{"formula": "vacant O site near the interface of SiO2 on both polar faces of GaN", "case": "5.5 Å into the amorphous SiO2 from interface 2, the N face, (000-1), of GaN against SiO2, total charge 0, reaction: Si-Si + H2 → Si-H + H-Si", "xc": "r2SCAN", "remark": "one path at one site in one model; may include a change elsewhere in the stack; not checked against measurements", "activation energy of the forward reaction [eV]": 1.87, "energy of the transition state relative to the final state [eV]": 3.23, "reaction energy [eV]": -1.35}
{"formula": "intact Hf-O bond near the interface of amorphous HfO2 on single-layer MoS2", "case": "1.6 Å into the amorphous HfO2 from interface 1, total charge 0, reaction: Hf-O + H2 → Hf-H + H-O", "xc": "HSE06+D3(BJ)", "remark": "one path at one site in one model; not checked against measurements", "activation energy of the forward reaction [eV]": 0.54, "energy of the transition state relative to the final state [eV]": 0.25, "reaction energy [eV]": 0.29}
{"formula": "O3≡Si• dangling bond near the SiO2/Si(001) interface", "case": "3.1 Å into the amorphous SiO2 from interface 1, total charge 0, reaction: Si-Cl + H2O → Si-OH + HCl", "xc": "r2SCAN+rVV10", "remark": "one path at one site in one model; the top is that of the reactants' approach, before the bond breaks; the reactants have a lower arrangement; not checked against measurements", "activation energy of the forward reaction [eV]": 0.30}
{"formula": "missing O atom near the interface of Al-doped HfO2/SiO2 on an Si(001) substrate", "case": "0.2 Å into the amorphous HfO2 from interface 3, the second interface of SiO2 with HfO2, total charge 0, reaction: the O vacancy + H2 → 2 H on its cations", "xc": "HSE06", "remark": "one path at one site in one model; not checked against measurements", "activation energy of the forward reaction [eV]": 0.38, "energy of the transition state relative to the final state [eV]": 0.34, "reaction energy [eV]": 0.04}